Calculated properties

With r2SCAN+rVV10//rev-vdW-DF2, we obtain for the surface reaction CCCH2O* + O* ⟶ CCCHO* + OH* on the Ir(100) slab (remark: the same calculation in rev-vdW-DF2 missed its lab check) a barrier height from the separately adsorbed reactants of 1.33 eV.
With r2SCAN+rVV10//rev-vdW-DF2, we obtain for the reaction Ru(Me-amd)2* + O* → Ru(CH3NC(CH3)NCH2)(Me-amd)* + OH* on Ru(10-15) (Me-amd: N,N'-dimethylacetamidinate) (remark: the same calculation in rev-vdW-DF2 missed its lab check; the barrier may be far too high, as the path may not begin at the reactant's lowest pose) a barrier height from the separately adsorbed reactants of 1.86 eV.